| Formula | Case | Theory | Remark | Reaction energy of filling the O vacancy (negative if favourable) (from ½F2, charge 0 when empty and +1 when filled, Fermi level at the conduction band minimum) [eV] | Reaction energy of filling the O vacancy (negative if favourable) (from ½F2, charge +2 when empty and +1 when filled, Fermi level at the conduction band minimum) [eV] |
|---|---|---|---|---|---|
| one F atom replacing one O atom in a-InGaZnO4 cooled at a rate of 3 K ps⁻¹ | O site, original bond lengths 1.99 Å (Zn), 2.03 Å (In), 2.05 Å (In) | HISS | a learned potential made the glass; not checked against measurements; one site in one model | -3.75 | -5.22 |